Computed values

r²SCAN run on P_Ru substitutional defect in amorphous Ru70Ta30, average over sites (remark: not checked against measurements; a learned potential made the glass) finished: E_sub with μ_P and μ_Ru set to the bulk elements = -1.33 eV
r2SCAN+rVV10 run on H-saturated Si(100)-2×1 (two H per dimer, one on each Si), gain peak (mostly the antisymmetric B-H stretch of BH2 bonded to B) in the infrared difference spectrum (after less before, reacting groups only, field normal to the surface, 20 cm-1 line width) of the step Si-H* + B2H6 → Si-B2H5* + H2, simulation cell of 1.2 nm² (remark: not checked against measurements; the product may have lower forms) finished: gain in integrated IR intensity per cell, taken as that of one line of matching height = 49 km/mol
HSE06 run on HfO2 (space group Pca21), Si on Hf's site next to Ta on Hf's site, charge -2, spin 1/2, about C1 symmetry (remark: the electron may be partly the host's own) finished: sum of Hf atomic spin populations = 0.06 electrons, sum of O atomic spin populations = 0.22 electrons, sum of Si atomic spin populations = 0.00 electrons, sum of Ta atomic spin populations = 0.72 electrons
HSE06 run on Ga vacancy near the GaN(0001)/Al2SiO5 interface, 0.8 Å deep in GaN from interface 1, the Ga-polar (0001) face of GaN in contact with Al2SiO5, coordinated by 3 N and 1 O (remark: one site in one model; the defect moves or rebonds away from this site; includes a wider rearrangement of the stack; not converged with the cell's size; this method missed its lab check) finished: thermodynamic charge transition level ε(+4/+3) referenced to the GaN valence band maximum = 0.08 eV, (+4/+3) charge transition level below the CBM of GaN = 3.13 eV, +4/+3 CTL referenced to the VBM of amorphous Al2SiO5 = 0.86 eV, thermodynamic transition level (+4/+3), energy below the conduction band minimum of amorphous Al2SiO5 = 4.85 eV, thermodynamic charge transition level ε(+3/+1) referenced to the GaN valence band maximum = 1.36 eV, (+3/+1) charge transition level below the CBM of GaN = 1.85 eV
RPBE run on O diffusion along the Σ19 (116)[1-10] symmetric tilt grain boundary in bcc W (remark: the same calculation in r2SCAN missed its lab check) finished: interstitial O migration energy along [1-10] = 0.95 eV, interstitial O migration energy along [33-1] = 3.21 eV
optB88-vdW//rev-vdW-DF2 run on H elimination from adsorbed cyclo[CH2CH2CH2CHCH] to cyclo[CH2CH2CHCHCH]* and H* on the NiSi(010) surface terminated by both Ni and Si (axes b < a < c) (remark: the same calculation in rev-vdW-DF2 missed its lab check; the saddle has no imaginary mode on a rigid slab; the barrier may be too low, as DFT didn't follow the whole path) finished: activation energy from the adsorbed reactant = 1.22 eV, apparent activation energy relative to the gas-phase reactant = -0.71 eV
r2SCAN on HSE06 geometries run on wurtzite AlN (space group P63mc), Ge on Al's site next to Y on Al's site, charge 0, spin 1/2, about C1 symmetry, nucleus: N with 3 Al at 1.87 to 1.91 Å and 1 Ge at 1.96 Å, 1.96 Å from the atom with the most spin (remark: this charge is never the stable one; in a test radical the isotropic part was over 25% off the all-electron value) finished: ¹⁴N isotropic hyperfine coupling constant = 58.7 MHz, nitrogen-14 anisotropic hyperfine parameter (A∥ − a)/2 = 4.73 MHz
HSE06 run on α-aluminium oxide (space group R-3c), calcium dopant on an aluminum site neighboring an yttrium dopant on an aluminum site, ground-state configuration in each charge state (remark: not checked against measurements) finished: defect relaxation volume for q = 0 = 24.2 Å^3
r²SCAN run on indium(III) phosphide (InP), tin dopant on an indium site neighboring hydrogen in an interstitial position, charge 0, C3v symmetry, local vibrational mode: the highest of 4, mainly a stretch of P-H finished: ω_harm = 2216 cm⁻¹, harmonic vibrational frequency (64-site supercell, single k-point) = 2195 cm⁻¹, harmonic wavenumber with deuterium substituted for the hydrogen atom of the defect = 1588 cm⁻¹
HSE06 run on zinc-blende SiGe, vanadium dopant on a silicon site, an ordered alloy, charge -1, spin 1, about Td symmetry, nucleus: Ge with 4 Si at 2.39 to 2.40 Å, 6.06 Å from the atom with the most spin, mean of 12 alike (remark: the isotropic part lacks core polarization) finished: smallest-magnitude principal value of the ⁷³Ge hyperfine tensor = 1.06 MHz, ⁷³Ge hyperfine principal value A2 (ordered by magnitude) = 1.08 MHz, ⁷³Ge principal hyperfine coupling constant (largest in magnitude) = 1.45 MHz
r²SCAN run on amorphous multicomponent oxide with In, Ga and Zn cations in a mole ratio of 4:1:1, O atom (bonded to 4 In; to 3 In without the defect; 3.28 Å from the defect) at an O vacancy (charge 0; the missing O was bonded to 4 In; nearest metals In at 1.8 Å, In at 2.1 Å, In at 2.2 Å, In at 2.8 Å and In at 3.5 Å) (remark: such values missed their lab check; a learned potential made the glass; includes a lasting rearrangement of the glass) finished: ¹⁷O quadrupole coupling C_Q (eQV_zz/h) = -2.19 MHz, EFG asymmetry parameter η = 0.81
PBEsol on HSE06 geometries run on HfZrO4 (space group Pc), Ta on Hf's site next to a vacancy of O, polar orthorhombic phase, Hf and Zr in alternate (001) planes, charge 0, spin 1/2, on the O site with 2 Hf and 2 Zr at a mean 2.19 Å, about C1 symmetry, nucleus: Zr with 6 O at 2.07 to 2.21 Å, 3.32 Å from the atom with the most spin finished: integrated spin magnetization in the atom's Voronoi volume = 0.070 electrons